DFT results

| formula | space group | system | functional | result |
|---|---|---|---|---|
| BaMgZnAl | F-43m | at 1.5 GPa | WC | lowest optical phonon at the zone centre (negative if imaginary) 110.5 cm⁻¹ |
| Cu1 Hg2 In1 Se4 | I-4 | (001) in-plane biaxial strain of +1%, no out-of-plane cell relaxation | GGA-PBEsol | energy relative to the unstrained cell 1.937 meV/atom; mean in-plane stress, positive in tension 1.153 GPa |